Computed values

When neutral Zr on the Zn site (Zr_Zn) in Zn₂PdZr₃ (space group P4/mmm, no. 123) (24-atom cell) is calculated with r2SCAN, the density of states within about 0.4 eV of the Fermi energy is 0.796 states/eV per atom.

When CuCo₂Nb (space group Fm-3m, no. 225) is calculated with WC, the density of states within about 0.4 eV of the Fermi energy is 0.609 states/eV per atom.